Computed values

Within HSE06 on r2SCAN geometries, P63mc 4H-SiC with 1.56% substitution of C by Tl (7.6×10²⁰ cm⁻³) (periodic array of neutral dopants, site beside 4 Si (hexagonal), at the undoped r2SCAN lattice, site symmetry 3m, no spin-orbit coupling) (remark: not checked against measurements; another form is close in energy, and other methods may prefer it) is found to have a theoretical mean energy of the lowest minority-spin Tl p level in the gap (above the valence band edge) of 1.42 eV, a theoretical bottom of the lowest minority-spin Tl p level in the gap (above the valence band edge) of 1.39 eV, a theoretical top of the lowest minority-spin Tl p level in the gap (above the valence band edge) of 1.43 eV, a filling of the lowest minority-spin Tl p level in the gap of 100 % and a share on Tl of the lowest minority-spin Tl p level in the gap of 31 %.